First-principles data

According to PBEsol, an YNi4Ga2Al(11-20) slab in R-3m (film 8.0 angstroms in thickness) has a work function φ of 4.43 eV.